{"compound": "Pb2SnS2Se", "space_group": "No. 164", "system": "Se-site As, 1 out of 4", "method": "DFT (r2SCAN)", "a-axis length [angstrom]": 4.199, "unit-cell parameter c [angstrom]": 10.39, "avg. dopant–NN distance (6 neighbors) [angstrom]": 2.972, "atomic volume change ΔΩ/Ω_0 [%]": -1.605}
{"compound": "Pb5Se2Te3", "space_group": "Immm", "method": "HISS", "computed E_g [eV]": 1.04}
{"compound": "Sr4Ti4O11", "space_group": "Pmm2", "method": "optB88-vdW", "electronic DOS in a window of about ±0.4 eV centered on the Fermi energy [states/eV per atom]": 0.291, "spin polarization near E_F [%]": 6.87, "largest local magnetic moment (spin contribution) [Bohr magnetons]": 0.312}
{"compound": "Ca3PClIBr", "space_group": "No. 47", "method": "WC", "bulk modulus B [GPa]": 39}